Calculated properties

compound & functional & remark & d-band centre of top-layer Rh relative to the Fermi level [eV] \\
\hline
Rh(111) with a top layer of composition Rh0.75In0.25 & DFT (PBEsol) & the added element's arrangement is assumed & -1.74 \\